Simulation summary

crystal; case; functional; remark; result
gaseous Nb(NtBu)Cl2; name: (tert-butylimido)dichloroniobium; B2GP-PLYP-D3(BJ)//ωB97X-D3(BJ); "not checked against measurements; a ground state's spin is unsure"; "EA_adiab 1.48 eV; negative-ion vertical detachment energy 1.77 eV"
gaseous WF5(NMe3); name: pentafluoro(trimethylamine)tungsten; ωB97M-V//ωB97X-D3(BJ); not checked against measurements; EA_adiab 1.77 eV
gaseous Ru(OH); name: hydroxoruthenium; B2GP-PLYP-D3(BJ)//ωB97X-D3(BJ); "not checked against measurements; a ground state's spin is unsure"; EA_adiab 0.99 eV
gaseous Ir(acac)3; name: tris(acetylacetonato)iridium; B2GP-PLYP-D3(BJ)//ωB97X-D3(BJ); "not checked against measurements; the ion is at best metastable"; "EA_adiab -0.15 eV; negative-ion vertical detachment energy 0.14 eV"